formula	space group	theory	E_f [eV per atom]
half-Heusler ScPdSb	F-43m	r2SCAN	-1.13